First-principles data

hexagonal dihafnium selenide in P63/mmc, hexagonal by HSE06 → calculated band gap 0.00 eV
hexagonal WNb2S6 in P-6m2, hexagonal by mTASK → calculated band gap 0.00 eV
tetragonal Co2NbGe2 in P4/mbm, tetragonal by HSE06 → calculated band gap 0.00 eV
monoclinic Rb2InGaAs2O in Cm, monoclinic, at 3 GPa by HSE06 → calculated band gap 1.89 eV
trigonal ordered Zn2SnSe0.5Te2.5 in P3m1, trigonal by PBEsol → calculated band gap 0.00 eV
monoclinic Pb3Cd2Sn3S8 in Cm, monoclinic by B1WC (remark: doubtful) → calculated band gap 0.58 eV
Mn2Co3Si in P63/mmc by HSE06 → calculated band gap 0.00 eV
monoclinic manganese pyroarsenate in C2/m, monoclinic, no spin by M11 (remark: doubtful) → calculated band gap 3.69 eV
tetragonal ordered In0.5Al0.5P0.25Sb0.75 in P-4m2, tetragonal by HSE06 → calculated band gap 1.07 eV
Pt5Ni2 in I4/mmm by HSE06 → calculated band gap 0.00 eV
cubic NaSrHfNbO6 in F-43m, cubic by PBEsol → calculated band gap 2.54 eV
hexagonal Sc6RuSe2 in P-62m, hexagonal by HSE06 → calculated band gap 0.00 eV
rhombohedral SrLa2PbO6 in R-3, rhombohedral by LAK → calculated band gap 2.88 eV
C20H12Cl2N4O4 in Cc by mTASK → calculated band gap 2.00 eV
monoclinic Cu2InBSe4 in C2, monoclinic by r2SCAN0 → calculated band gap 2.66 eV
monoclinic MgMoS4 in P2/c, monoclinic by HSE06 → calculated band gap 0.00 eV